First-principles data

Task: estimate the r2SCAN result for a neutral missing Co atom (v_{Co}) in L21 Co2CrGa (Co-rich limit).
Answer: defect formation energy without geometry optimisation 1.56 eV and total magnetic moment change ΔM 1.2 μB

Task: estimate the HSE06 result for the (0 1 0) surface of Ca2SiO4 (calcium orthosilicate) (space group P2_1/c) (Ca termination above O, O, Ca and O, from the bulk band edges).
Answer: E_vac − E_VBM 5.81 eV

Q: What does HSE06 give for a S–Ga defect pair (S_{O}–Ga_{i}) in beta-gallium sesquioxide (space group C2/m)?
A: The metastable (2+/1+) charge transition level above the VBM is 3.36 eV and the metastable (2+/1+) charge transition level below the CBM is 0.82 eV.

Q: What does r2SCAN+U give for the (11-20) surface of Y3VO6 (space group R-3) (ending in O over 2 Y, from the bulk band edges)?
A: The electron affinity is 2.71 eV.